Within r2SCAN+rVV10, a gain peak (mostly the O-H stretch of weakly hydrogen-bonded OH bonded to Si; the highest in wavenumber of 3 such) in the infrared difference spectrum (after less before, reacting groups only, field normal to the surface, 20 cm-1 line width) of the step O-MoOCl3* + H → O-MoOCl2* + HCl (earlier: MoOCl4 binds at O-H and loses Cl as HCl) on OH-terminated α-cristobalite SiO2(101) with 4.9 single Si-OH groups per nm² (1.6 nm² cell) (remark: not checked against measurements; the product may have lower forms) is found to have a height-matched single-line IR intensity gained per simulation cell of 14 km/mol.